[optPBE-vdW] Ni3ZnSi2 (P6/mmm): density of states within about 0.4 eV of the Fermi energy = 0.422 states/eV per atom
[GGA-PBEsol] ordered Sn0.125Ge0.125Si0.75 (P3m1, #156): density of states within about 0.4 eV of the Fermi energy = 0.104 states/eV per atom
[MACE-MPA-0 (machine-learned potential)] CsRbPuO2Br4 (Cm, #8): Hill-averaged shear modulus GH = 5.24 GPa, Hill-averaged Young's modulus = 13.78 GPa, maximum phonon frequency at Γ (simulation cell) = 1007 cm-1, Poisson's ratio from the Hill-averaged bulk and shear moduli = 0.314, longitudinal wave speed cL in a polycrystal = 2.173 km/s, transverse elastic wave velocity in the polycrystal = 1.132 km/s
[LDA] WVO4 (P-421m), (100) surface, 9.4 Å film: density of states within about 0.2 eV of the Fermi energy = 0.385 states/eV per atom
[PET-OMat-S (machine-learned potential)] InGaAlP3 (Pm, #6), Si_Ga center (site 1 of 2), 1 in every 4 substituted: ΔE_sub = 1.00 eV
[GGA-PBEsol] Pt2Ag3 (R-3m, #166): elastic constant C33 = 267.8 GPa, elastic constant C44 = 35.50 GPa, Poisson's ratio from the Hill-averaged bulk and shear moduli = 0.355, longitudinal wave speed cL in a polycrystal = 4.152 km/s, transverse elastic wave velocity in the polycrystal = 1.969 km/s, elastic Debye temperature θD = 263.0 K
[rVV10] YBiO2I2 (P4mm, #99), atomically thin sheet, thickness of 3 layers (remark: doubtful): E_vac − E_VBM = 6.30 eV
[r²SCAN] orthorhombic tungsten monoboride: cell parameter a = 3.161 angstrom, b-axis lattice constant = 8.458 angstrom, lattice parameter c = 3.095 angstrom [measured: a = 3.19 Å (oC8, on the paper's own axes)]
[HSE] BaAgAuSnSe4 (C2, #5): calculated largest spacing between adjacent energy levels near the Fermi level = 1.130 eV, calculated energy gap between occupied and unoccupied states = 1.130 eV
[GGA-PBEsol] Pt4Pd5In4 (P-1), neutral Pd vacancy (site 3 of 3), 26-atom cell: density of states within about 0.4 eV of the Fermi energy = 0.443 states/eV per atom
[SOGGA11] Y6Sb5Se (C2/m), As substituting for Sb (site 2 of 3), 1 in 15 (remark: doubtful: it includes the strain energy of another functional's geometry): ΔE_sub = -0.77 eV
[r²SCAN+rVV10] La6Ir2CoAu (R3, #146), Mn_Ir center (next to 1 Co and 6 La), 1 in every 6 substituted: ΔE_sub = 2.37 eV
[r²SCAN+SOC] MgBeSi2As4 (I-4, #82), Sb_Si center (site 2 of 2), 1 in every 16 substituted (remark: doubtful: it includes the strain energy of another functional's geometry): ΔE_sub = 1.38 eV
[r²SCAN] Sr2Rh5Sb4 (Fmmm, #69): cell parameter a = 5.902 angstrom, b-axis lattice constant = 10.57 angstrom, lattice parameter c = 15.60 angstrom
[HSE12] Ni3Ga2Al(110) surface (P4/mmm, #123), 6.1 Å slab (remark: doubtful: it includes the strain energy of another functional's geometry): surface formation energy = 1.51 J m-2
[HSE] Rb2Se5 (C2/m), (010) surface, 12.7 Å film: calculated Eg (direct) = 1.607 eV
[HSE] ordered Cd0.375Zn0.625Se (Pmm2, #25), neutral Va_Zn center (site 5 of 5), calculated in a cell of 32 atoms (remark: doubtful: the moment doesn't fit the electron count, so bands are partly filled on this k-mesh): calculated largest spacing between adjacent energy levels near the Fermi level = 1.221 eV, calculated energy gap between occupied and unoccupied states = 0.000 eV, net spin magnetisation per cell = 1.25 μ_B, maximum site-projected spin moment = 0.239 μ_B
[r²SCAN] In3PSb2 (P-3m1, #164), Si_P center, 1 in every 4 substituted: density of states within about 0.4 eV of the Fermi energy = 0.479 states/eV per atom
[BEEF-vdW] MnCr2B4 (Immm): magnetic moment per atom = 0.19 Bohr magnetons per atom
[SevenNet-l3i5 (machine-learned potential)] Nb4Co3Rh (Fmm2, #42) (remark: doubtful: the cell and its end members may not have kept one structure): enthalpy of mixing ΔH_mix from the Pmma end members NbRh and NbCo = 26.34 meV atom⁻¹
[GGA-PBEsol] Y8Zn2In (C2/m), (110) surface, 14.4 Å film: surface formation energy = 1.15 J m-2
[HSE03] TaPd9Ga2 (I4/mmm): calculated bandgap = 0.00 eV
[HSE] M'-type gadolinium tantalate: calculated largest spacing between adjacent energy levels near the Fermi level = 5.718 eV, calculated energy gap between occupied and unoccupied states = 5.718 eV, maximum site-projected spin moment = 6.940 μ_B
[r²SCAN+D4] Cd2HgO3(10-10) surface (R-3m, #166), 3.9 Å slab: surface formation energy = 1.25 J m-2
[evGW0@r²SCAN] MgCd2Zn3S6 (Cm): calculated largest spacing between adjacent energy levels near the Fermi level = 3.187 eV, calculated energy gap between occupied and unoccupied states = 3.187 eV
[r²SCAN+SOC] MgYCo2Cu2 (Imm2, #44): magnetic moment per atom = 0.31 Bohr magnetons per atom
[AM05] Mg3Pd2Au4Zn3 (Imm2, #44): density of states within about 0.4 eV of the Fermi energy = 0.292 states/eV per atom
[PBEsol+SOC] Co2Si3(0001) surface (P-3m1, #164), 18.5 Å slab (remark: doubtful: it includes the strain energy of another functional's geometry): surface formation energy = 1.73 J m-2
[HSE] Pb5SSe3Te(100) surface (I4mm, #107), 8.7 Å slab: calculated bandgap = 1.46 eV
[GGA-PBEsol] YCuAl (P31m, #157), In_Al center, 1 in every 9 substituted: density of states within about 0.4 eV of the Fermi energy = 0.580 states/eV per atom
[r²SCAN] AgPdAu2Sn16 (P2, #3): average volume per atom = 25.3 A^3/atom
[GGA-PBEsol] ordered Ga0.25Al0.75Sb (Amm2, #38), neutral Va_Sb center (next to 2 Al and 2 Ga), 32 atoms per supercell, pure elements as reference: defect formation energy = 3.10 eV